Simulation summary

CCHC adsorbed on Rh(211) was studied in RPBE//rev-vdW-DF2 (remark: the same calculation in rev-vdW-DF2 missed its lab check), where its ΔE_form (ref. CH4(g) and H2(g)) equals 4.45 eV.
Hf(NH3)CpCl adsorbed on Hf/N-terminated HfN(100) was studied in rev-vdW-DF2 (remark: this method missed its lab check; the program warned about an electronic state), where its reaction energy of formation from solid hafnium and the gases CH4, HCl, NH3 and H2 equals 1.52 eV.